Simulation summary

r2SCAN run on TbRuGa3 (Pm-3m) finished: plasma frequency = 3.46 eV, rms Fermi velocity = 4.77 ×10⁵ m/s, resistivity times mean free path = 21.2 ×10⁻¹⁶ Ω m²
r2SCAN run on PtMo₃V₄ (#123) finished: resistivity times mean free path along worst axis = 15.2 ×10⁻¹⁶ Ω m²
r2SCAN run on AlIr₅Zr₂B₂ (#127) finished: states at the Fermi level = 0.31 per eV per atom
r2SCAN run on Sn₃Zn₄MgBa₂ (#115) finished: mean Bader charge (Ba) = 1.22 e, mean Bader charge (Mg) = 1.32 e, mean Bader charge (Zn) = -0.40 e, mean Bader charge (Sn) = -0.72 e
HSE06 run on MnYCsBr₆ (#149) finished: sizes of the largest moments within atomic spheres (Mn) = 4.57 μB
HSE06 run on Fe₂Hf₂Si₂C (#12) finished: computed band gap = 0.00 eV
r2SCAN shifted to the HSE06 gap run on CaBaAs₂O₇ (#2) finished: refractive index at long wavelengths = 1.72, electronic permittivity = 2.97, refractive index at 589 nm = 1.74, birefringence at long wavelengths = 0.015, birefringence at 589 nm = 0.015, Abbe number = 54
r2SCAN run on Cu₃Sr₂As₄ (#115) finished: plasma frequency = 2.87 eV, rms Fermi velocity = 6.01 ×10⁵ m/s, resistivity times mean free path = 37.0 ×10⁻¹⁶ Ω m², lowest plasma frequency = 2.26 eV, highest plasma frequency = 3.12 eV, resistivity times mean free path along best axis = 31.5 ×10⁻¹⁶ Ω m²
r2SCAN run on Ga₃CuNi₄ (#123) finished: mean Bader basin volume (Ni) = 11.8 Å³, mean Bader basin volume (Cu) = 11.2 Å³, mean Bader basin volume (Ga) = 11.6 Å³
r2SCAN run on InTa₃ (#123) (remark: metallic, and in good metals electrons carry most of the heat) finished: electronic thermal conductivity by Wiedemann Franz at 300 K = 26 W/(m K), bulk over shear modulus = 2.07, longitudinal sound speed = 4.37 km/s, transverse sound speed = 2.37 km/s, mean sound speed = 2.64 km/s, Debye temperature = 296 K, minimum lattice thermal conductivity = 0.72 W/(m K)
r2SCAN run on ordered W₀.₅Mo₀.₅ (#67) finished: states at the Fermi level = 0.46 per eV per atom
r2SCAN shifted to the HSE06 gap run on InPdNaF₆ (#163) finished: onset of direct absorption at 1 per μm = 4.75 eV, computed onset above band gap = 0.52 eV, onset of direct absorption at 10 per μm = 6.66 eV, direct absorption at 589 nm = 0.00 per μm, efficiency of an ideal solar cell 0.5 μm thick by direct absorption = 0.0 %